Pt2CuAl6 [P-3m1], neutral Al vacancy (next to 6 Al and 4 Pt), 36-atom cell
functional: r²SCAN
mean outward shift of the defect site's first shell of neighbours: -0.004 Å
largest shift of a host atom: 0.058 Å

HfSSe [P-3m1], 2D sheet, 1-layer
functional: PBE+D3(BJ)
ionization potential: 5.70 eV